Calculated properties

Al3Ru2 [P-3m1] was studied in TM, where its mean atomic volume equals 15.3 Å^3/atom.

Al7InN5P3 [Pm] was studied in TM, where its mean atomic volume equals 14.2 Å^3/atom.

Within r2SCAN, Ac2Cs2SeS3 [Pm] (-0.8% uniaxial strain along [100]) is found to have a mean atomic volume of 36.1 Å^3/atom.

Within r2SCAN, CdNa2GeS4 [I-42m] is found to have a mean atomic volume of 21.3 Å^3/atom.

AlIn2P2Sb [P3m1] was studied in vdW-DF-cx, where its mean atomic volume equals 27.2 Å^3/atom.

Ca3SeO6 [R-3] was studied in r2SCAN, where its mean atomic volume equals 12.2 Å^3/atom.

Within r2SCAN, SnHgS [Pmn21] is found to have a mean atomic volume of 29.2 Å^3/atom.

Within PBEsol, Au3AgTa6 [Amm2] is found to have a mean atomic volume of 17.2 Å^3/atom.